r²SCAN predicts that an In atom (neighbours O at 2.08, 2.09, 2.10, 2.20 and 2.27 Å; nearest metal Zn at 3.04 Å; 4.8 Å from the defect) at an O vacancy holding one H (charge 0; as H on metal; the missing O was bonded to 2 In and 1 Ga; nearest metals Ga at 1.8 Å, In at 2.3 Å, Zn at 2.9 Å, In at 3.0 Å and Ga at 3.1 Å) in a-InGaZnO4 (low density, 4.75 g/cc) (remark: not checked against measurements; a learned potential made the glass; this method's Ga and In couplings were 30 to 70% too small in two measured radicals; the isotropic part lacks core polarization; this form is never the stable one in HSE06) has an isotropic ¹¹⁵In hyperfine coupling of 201 MHz, a principal ¹¹⁵In hyperfine value (smallest in size) of 197 MHz, a principal ¹¹⁵In hyperfine value (middle in size) of 198 MHz and a principal ¹¹⁵In hyperfine value (largest in size) of 208 MHz.
r²SCAN predicts that an In atom (neighbours O at 2.08, 2.12, 2.29 and 2.33 Å; nearest metal Ga at 3.09 Å; 3.02 Å from the defect) with the most spin in its sphere at an O vacancy holding one H (charge 0; as H on metal; the missing O was bonded to 1 In and 2 Ga; nearest metals Ga at 1.7 Å, Ga at 2.1 Å, In at 3.0 Å, Ga at 3.2 Å and Ga at 3.3 Å) in amorphous indium gallium zinc oxide with an atomic ratio of In:Ga:Zn = 1:4:1 (remark: not checked against measurements; a learned potential made the glass; it may ionize in a larger cell; this method's Ga and In couplings were 30 to 70% too small in two measured radicals; the isotropic part lacks core polarization; this form is never the stable one in HSE06) has an isotropic ¹¹⁵In hyperfine coupling of 7262 MHz, a principal ¹¹⁵In hyperfine value (smallest in size) of 7184 MHz, a principal ¹¹⁵In hyperfine value (middle in size) of 7187 MHz and a principal ¹¹⁵In hyperfine value (largest in size) of 7415 MHz.